Crystal, Symmetry, Case, Functional, Remark, Result, expt.
intermetallic Ni₂CuGa, P4/mmm, on the lattice of Pt2CuGa, PET-OMat-S (machine-learned potential), without LO-TO splitting, ω_max(Γ) 155 cm-1, -
barium strontium lead telluride (Ba₂SrPbTe₄), P2/m, -, DFT (r2SCAN), -, volume per atom 40.1 Å^3/atom, -
intermetallic CoCuPt₈, Cmmm, -, HSEsol, doubtful, volume per atom 14.3 Å^3/atom, -
calcium magnesium bismuth hydride (CaMgBiH), P4/nmm, -, hybrid DFT (HSE06), -, computed E_g^dir 1.290 eV, -
hafnium selenide (Hf₃Se₂), I4/mmm, on the lattice of Hf3Te2, rVV10, -, lowest optical phonon frequency at Γ (imaginary shown as negative) 58.70 cm-1, -
ordered Sc₂In₀.₅Al₀.₅, P6̄m2, -, DFT (PBEsol), -, electronic DOS in a window of about ±0.2 eV centered on the Fermi energy 1.364 states/eV per atom; Voigt–Reuss–Hill shear modulus 44.75 GPa; E_VRH 111.6 GPa; stiffness matrix element C11 137.6 GPa; stiffness matrix element C12 64.28 GPa; stiffness matrix element C13 30.30 GPa, -
NiBaSO, Cmcm, -, DFT (r2SCAN), -, ΔH_f -1.64 eV per atom, -
hafnium ruthenium boride (Hf₂Ru₆B), Fm3̄m, -, SCAN+rVV10, -, ΔH_f -0.45 eV per atom, -
hexagonal Ga₂S₃, -, +2% biaxial strain in the (11-20) plane, hybrid DFT (HSE06), -, computed E_g^dir 2.849 eV, unstrained Ga2S3 (Cc): band gap 3.2 eV
hafnium copper silicide (HfCuSi₂), P4/nmm, -, MS-B86bl, -, volume per atom 15.0 Å^3/atom, -
Hg₃S₂Se, Imm2, -, SCAN, -, computed E_gap 0.00 eV, -
aluminum rhodium fluoride (AlRhF₆), R3̄, -3% uniaxial strain along [1-100], vdW-DF-C09, -, computed E_gap 1.91 eV, -